{"formula": "SrBaNaO6I", "sg": "F-43m", "xc": "GGA-PBEsol", "remark": "doubtful: the cell and its end members may not have kept one structure", "energy of mixing from NaBa2O6I and NaSr2O6I in the Fm-3m structure [meV/atom]": 5.402}